Computed values

crystal & space group & system & functional & remark & result \\
\hline
rocksalt NpSe & - & - & PBEsol & - & enthalpy of formation -0.9 eV/atom \\
CoGe$_2$ (100) & C2/m, monoclinic & 3.6 Å film & LDA & - & vacuum work function 4.1 eV \\
Y$_3$CuSiS$_7$ & P6$_3$, hexagonal & Se at the S position (Se$_\text{S}$) (site 1 of 3), 1 in 28 & r2SCAN & - & a 9.896 Å; lattice parameter c 5.729 Å; avg. dopant–NN distance 2.225 Å; change in average atomic volume 0.638 % \\
TaNb$_2$Ru$_3$GeSi$_2$ & Amm2, orthorhombic & - & AM05 & doubtful: it includes the strain energy of another functional's geometry & mixing energy relative to Ta$_3$Ru$_3$GeSi$_2$ and Nb$_3$Ru$_3$GeSi$_2$ in the P$\bar{6}$2m structure -0.867 meV/atom \\
NiAgCu$_5$ (11$\bar{2}$0) & R3m, rhombohedral & 3.9 Å film & r²SCAN+rVV10 & - & maximum atom-resolved spin moment 0.776 μB \\
Mg3CdZn2O6 & Pmm2 & Hg substituting for Zn (site 1 of 2), 1 in 8 & AM05 & doubtful: it includes the strain energy of another functional's geometry & substitutional energy 2.3 eV \\
La$_2$AgCu$_4$Ge$_3$ & P$\bar{4}$m2, tetragonal & neutral Ge vacancy (V$_\text{Ge}$) (5-fold site), 30-atom cell & HSE06 & - & density of states N(E) averaged over approximately E$_F$ ± 0.4 eV 0.314 states/eV per atom \\
ZrVRh$_6$ & P4/mmm, tetragonal & neutral Zr-on-vanadium antisite (Zr$_\text{V}$), 32-atom cell, from the pure elements & r2SCAN & - & formation energy E$_f$ -1.1 eV \\